Simulation summary

compound  space group  functional  valence-band spin-splitting energy [meV]  valence-band spin-splitting constant [eV Å]  spin splitting of the conduction band [meV]  conduction-band spin-splitting constant α [eV Å]
C14H13N3O7  P-1  r²SCAN + SOC  0.00  0.00  0.00  0.00